With DFT (LDA), we obtain for Fe substituting for Ni in NiCuAl3 [P3m1] (16.7% Fe) a density of states within about 0.4 eV of the Fermi energy of 0.230 states/eV per atom.

With HISS, we obtain for a neutral vacant Ga site in Fe6Ga2B [P31m, no. 157] (supercell size: 27 atoms) a density of states within about 0.4 eV of the Fermi energy of 0.196 states/eV per atom, a spin polarization near the Fermi level of -34.78 % and a max. atomic spin moment ms of 3.152 μ_B.

With BEEF-vdW, we obtain for the Zr3RhPd2Al3(10-10) surface [P-62m, no. 189] (12.4 Å thick film) a vacuum work function of 3.9 eV.

Calculations on a neutral vacant P site (site 2 of 6) in Ga3Al4P6Sb [R3m, no. 160] (42-site supercell, all Δμ = 0 relative to the elemental phases) with r2SCAN+SOC (remark: doubtful: it includes the strain energy of another functional's geometry) yield a defect formation enthalpy ΔHf of 4.4 eV.

With HSE06+D3(BJ), we obtain for a neutral Se-on-Pt antisite (site 2 of 2) in TiPt4Se10 [P-3m1] (45-atom cell) a density of states within about 0.4 eV of the Fermi energy of 0.124 states/eV per atom.

With DFT-r2SCAN, we obtain for the Cu2GeSe3(100) surface [Cmc2_1, no. 36] (17.5 Å thick film) an electron affinity of 4.4 eV.

Calculations on a sheet of Ga6Se5S with DFT-HSE06 (remark: doubtful) yield an IP of 6.3 eV.

With SCAN+rVV10, we obtain for a neutral Cu interstitial defect in Zn3In2Se6 [P3m1, no. 156] (supercell size: 33 atoms) (remark: doubtful: the moment doesn't fit the electron count, so bands are partly filled on this k-mesh) a net spin magnetic moment per cell of 0.778 μ_B and a max. atomic spin moment ms of 0.044 μ_B.

Calculations on the (100) surface of Pu2Pd2In [P4/mbm] (11.1 Å film) with DFT-HSE06 (remark: not the ground state) yield a computed bandgap energy of 0.0 eV.

With DD-PBE0, we obtain for BaSrNiF6 [P3m1] a max. atomic spin moment ms of 1.818 μ_B.

Calculations on a neutral vacant Ir site (next to 6 La and 3 Sb) in LaIrSb [P31m, no. 157] (supercell size: 27 atoms) with DFT-r2SCAN yield an average nearest-neighbor outward relaxation at the defect site of 0.037 angstrom and a largest host-atom relaxation distance of 0.165 angstrom.

With HSE12s, we obtain for ScAl2B6 [P6/mmm] a density of states within about 0.4 eV of the Fermi energy of 0.137 states/eV per atom.

With r2SCAN+D3(BJ), we obtain for the delafossite ScAgO2(11-20) surface (9.6 Å thick film) a surface energy σ of 1.4 J/m^2.

With DFT-r2SCAN, we obtain for the (100) surface of LaRuCoB2 [I-4m2] (5.6 Å film) a computed bandgap energy of 0.0 eV.

Calculations on the SnGe2(110) surface [Imma, no. 74] (hydrogen-terminated film, 6.0 Å thick) with DFT-HSE06 yield an IP of 5.4 eV.

Calculations on Y2Cu4GaAl3 [C222] with DFT-r2SCAN yield an a-axis lattice constant of 5.793 angstrom, a length of lattice vector b of 5.822 angstrom and a cell length c of 10.09 angstrom.